PBEsol run on SrAsH [P21/m] finished: lowest optical phonon at the zone centre (negative if imaginary) = 60.08 cm⁻¹
PBEsol run on CsYS2 [P63/mmc] finished: lowest optical phonon at the zone centre (negative if imaginary) = 45.80 cm⁻¹
PBEsol run on Li2Ba2BiAs [P-6m2] finished: lowest optical phonon at the zone centre (negative if imaginary) = 60.54 cm⁻¹
r2SCAN run on BiSb3O8 [C2], +1% biaxial strain in the (001) plane finished: lowest optical phonon at the zone centre (negative if imaginary) = 58.35 cm⁻¹, mean electronic relative permittivity = 4.897, long-wavelength refractive index (mean over directions) = 2.213